DFT results

sapphire (alumina), Cl_O-C_O complex, charge +1, atom: Al with 3 O at 1.74 to 1.80 Å, 1 C at 2.03 Å and 1 Cl at 2.16 Å, 2.0 Å from the defect / HSE06 ΔSCF on r2SCAN geometries (remark: such values missed their lab check, which had only other elements) / Al 2p core-level binding energy shift from the defect-free crystal 0.04 eV